First-principles data

With r2SCAN meta-GGA, we obtain for GaInMo₂O₈ (Imm2) (at 2.5 GPa) a lattice parameter a of 6.542 Å, a lattice parameter b of 6.599 Å, a cell parameter along the c axis of 6.239 Å, a volumetric mass density of 6.220 g/cm³, a nearest-neighbor distance averaged over all atoms of 1.955 Å and a min. Mo–1NN distance of 1.877 Å.
Calculations on C₅CrMo₂W₂ (Cm) with DFT (PBEsol) yield a volume per atom of 10 Å^3/atom.